Simulation summary

bare W(110), surface W atom (bonded to 10 W, and to N and C of the adsorbate; 0.1 Å above the adsorbate-free surface's top heavy atom) beside reacted Hf(NMe2)4 (split into C8H23HfN4 (on W) and H (on W)), coverage 0.88 per nm²
functional: r2SCAN+rVV10
remark: other products may be lower
W-W bond length (min): 2.75 Å
max. W-W bond distance: 3.22 Å
substrate–adsorbate bond distance d(W–N): 2.18 Å
substrate–adsorbate bond distance d(W–C): 2.45 Å